{"compound": "interstitial oxygen near the interface between amorphous Al2O3 and the underlying amorphous InGaZn4O7", "system": "amorphous Al2O3 side of interface 2, depth 1.4 Å, bound to 2 Al and 1 In in the +1 charge state, 2 Al and 1 In in the -2 state", "method": "HSE06", "remark": "one site in one model; the defect moves or rebonds away from this site; its depth differs with its charge", "net spin magnetic moment in charge state -2 [μ_B]": 0.00, "length of the shortest bond formed by the O atom, with Al, charge state -2 [Å]": 1.779, "q_IAO(O), charge state -2 [e]": -0.89}
{"compound": "Si-H-terminated α-cristobalite SiO2(101) (4.9 groups/nm²)", "system": "reaction MoOCl4 → MoOCl4* (with its Mo=O added across a bond of the surface's Si, which opens), 1.63 nm² supercell", "method": "r2SCAN+rVV10", "transition-state Bader charge of the reacting Si atom [e]": 3.24, "transition-state Bader charge of the reacting Mo atom [e]": 2.47}
{"compound": "Fe-doped tetragonal (P42/nmc) HfO2 with Fe on 6.25% of cation sites and compensating vacancies on 1.56% of O sites", "system": "zero pressure, one Hf30Fe2O63 SQS", "method": "LDA", "remark": "the same calculation in r2SCAN+rVV10 missed its lab check; the tetragonal cell is distorted, and is tetragonal only on average", "mean static k value at fixed strain": 31.9, "minimum principal static dielectric constant (clamped, constant strain)": 20.4, "intermediate principal low-frequency dielectric constant at constant strain, ionic plus electronic": 29.5, "largest principal static relative permittivity ε^S": 45.7}
{"compound": "MoI4 + SiH4 → Mo(SiH3)I3 + HI (silylation, gas phase)", "method": "ωB97X-D3(BJ)", "reacting Mo-I bond length in reactant 1 [Å]": 2.53, "Mo–I Mayer bond order in the first reactant (reacting bond)": 1.28, "Hirshfeld stockholder charge of the first reactant's molybdenum atom [e]": 0.34, "R_H–Si (reacting bond in reactant 2) [Å]": 1.48, "Mayer bond order of the second reactant's reacting hydrogen–silicon bond": 0.96}
{"compound": "gas-phase dissociation MoO2EtCl → MoO2Et + Cl", "method": "r2SCAN-D4//ωB97X-D3(BJ)", "remark": "not checked against measurements", "D_0 [eV]": 4.41}
{"compound": "interstitial hydrogen near the interface between amorphous HfO2 and the underlying amorphous InGa3Zn2O8", "system": "0.2 Å deep in the amorphous InGa3Zn2O8 measured from interface #1, number of bonds: 1 to O for charge +1 e, 1 to Hf and 1 to Zn for charge -1 e", "method": "HSE06", "remark": "one site in one model; one charge is only metastable; this method missed its lab check; includes rebonding", "vertical charge transition level above the VBM of amorphous InGa3Zn2O8 (charge 0 → +1) [eV]": 0.49, "relaxation energy after the vertical transition from charge 0 to +1 [eV]": 5.45, "ΔQ = (Σ m_i ΔR_i²)^½ between charge states +1 and 0 [amu^½ Å]": 6.0}
{"compound": "amorphous In-Ga-Zn oxide (In:Ga:Zn = 5:1:3)", "system": "O atom (bonded to 2 In and 1 Ga; 2.87 Å from the defect) at an O vacancy holding two H (charge 0; as two H on metals; the missing O was bonded to 2 In and 1 Zn; nearest metals In at 2.1 Å, In at 2.1 Å, Zn at 2.2 Å, In at 3.2 Å and Zn at 3.2 Å)", "method": "LAK on r2SCAN geometries", "remark": "such values missed their lab check; a learned potential made the glass; the sign means little, as η is near 1", "oxygen-17 quadrupolar coupling C_Q [MHz]": 3.77}
{"compound": "F⁻ + In(OH)⁺ ion-pair channel of gas-phase InF(OH) under electron impact", "method": "CCSD(T)//ωB97X-D3(BJ)", "remark": "not checked against measurements", "minimum energy thermochemically required for the reaction at 0 K [eV]": 8.62}
{"compound": "amorphous phase of In-Ga-Zn-O with 4:2:3 cation stoichiometry", "system": "O atom (bonded to 4 In; 3.83 Å from the defect) at an O vacancy holding two H (charge 0; as two H on metals; the missing O was bonded to 3 In and 1 Zn; nearest metals Zn at 2.1 Å, In at 2.2 Å, In at 2.3 Å, In at 2.5 Å and Zn at 3.1 Å)", "method": "HSE06 on r2SCAN geometries", "remark": "such values missed their lab check; a learned potential made the glass", "oxygen-17 quadrupolar coupling C_Q [MHz]": -3.43}
{"compound": "bare Ru(0001)", "system": "reaction [C5H7O2]* + Ru(tmm)(CO)3 → [C5H7O2]Ru(tmm)(CO)2* + CO (Ru(tmm)(CO)3 = tricarbonyl(trimethylenemethane)ruthenium) at a full inhibitor layer of acetylacetone (enol) (bound by Hacac → C5H7O2* + ½ H2; 2.5 per nm²), less one molecule per cell,, 1.57 nm² cell", "method": "optB88-vdW//r2SCAN+rVV10", "remark": "not checked against measurements; the top may be a constrained point on the way into the layer", "transition-state energy relative to the separated reactants [eV]": 0.20}
{"compound": "a-Si3N4 with an areal density of 4.3 per nm² for NH2 and 4.3 per nm² for NH", "system": "reaction [C2H3O2]* + Ru(tmm)(CO)3 → [C2H3O2]Ru(tmm)(CO)2* + CO (Ru(tmm)(CO)3 = tricarbonyl(trimethylenemethane)ruthenium) at a full inhibitor layer of acetic acid (bound by AcOH + NH2* → C2H3O2* + NH3; 4.3 per nm²), 1.16 nm² slab cell, gas phase at 10 Pa", "method": "transition-state theory on r2SCAN+rVV10", "remark": "not checked against measurements; an unconfirmed saddle; its edge-sharing tetrahedra may be unusually reactive; one patch of a glass that a learned potential made; the slab has a lower form; with estimated vibrations", "log₁₀ of the net reaction rate per surface site (s⁻¹) at 150 °C, side reactions ignored": -16.7, "log₁₀ of the net reaction rate per surface site (s⁻¹) at 250 °C, side reactions ignored": -13.5, "log₁₀ of the net reaction rate per surface site (s⁻¹) at 350 °C, side reactions ignored": -11.4}
{"compound": "amorphous Al2O3 with 7.2 OH per nm²", "system": "Mo(CO)6 adsorbed on a full inhibitor layer of methanesulfonic acid (bound by MeSO3H + OH* → CH3SO3* + H2O; 3.6 per nm²), 1.11 nm² cell", "method": "r2SCAN+rVV10", "remark": "not checked against measurements; one patch of a glass that a learned potential made; the slab has a lower form", "non-dissociative adsorption energy (negative if bound) [eV]": -0.52}
{"compound": "pristine C54 TiSi2(001)", "system": "surface Ti atom (bonded to 8 Si, and to C of the adsorbate; level with the adsorbate-free surface's top heavy atom) beside reacted SiMe3Cl (split into C3H9Si (on Si and Ti) and Cl (on Ti)), adsorbed at a surface density of 0.64 × 10¹⁴ per cm²", "method": "RPBE ΔSCF on r2SCAN+rVV10 geometries", "remark": "its lab check passed, but had no case like this; the thin slab distorts; the surface is metastable, as it has a lower form; its calibration, in a metal, may not carry over; other products may be lower", "Fermi-referenced Ti 2p3/2 XPS binding energy calibrated to a single measured peak [eV]": 453.93}
{"compound": "adsorbed CH3CHCHC(CH3)O on Al-terminated θ-CuAl2(001)", "method": "RPBE//rev-vdW-DF2", "remark": "the same calculation in rev-vdW-DF2 missed its lab check", "surface binding energy of the adsorbate, E_b (negative if bound) [eV]": -1.19, "ΔE_f (vs. CH4(g), H2O(g), H2(g)) [eV]": 4.78}
{"compound": "W(110) with 3.5 F per nm² on its terrace", "system": "etch step *WOF3 + *F → WOF4(g) (the W is an adatom, and takes F from the terrace), 1.13 nm² cell", "method": "rev-vdW-DF2//r2SCAN+rVV10", "remark": "not checked against measurements", "ΔE_rxn including desorption of the products [eV]": 3.72, "reaction energy to the adsorbed products, before desorption [eV]": 0.73, "desorption energy of the product molecule [eV]": 2.99}
{"compound": "the reaction CHCCHCHCHC* → CCHCHCHC* + CH* on Ir(111)", "method": "harmonic transition-state theory on RPBE//rev-vdW-DF2", "base-10 logarithm of the forward reaction rate constant in s⁻¹ at 200 °C": 6.8, "base-10 logarithm of the forward reaction rate constant in s⁻¹ at 300 °C": 8.1, "base-10 logarithm of the forward reaction rate constant in s⁻¹ at 400 °C": 9.0, "log10 of the reverse rate constant in s⁻¹ at 300 °C, per site at unit coverages": 1.0}